| Formula | System | Functional | Remark | Thickness between the outermost atomic planes [Å] | in-plane electric polarisation (P_2D) [pC/m] | Z_eff per metal atom over its polar displacement [e] |
|---|---|---|---|---|---|---|
| an NbOI2-type monolayer of NbOI2 | relaxed from a polar start | r²SCAN+rVV10 | not checked against measurements | 4.60 | 113 | 9.6 |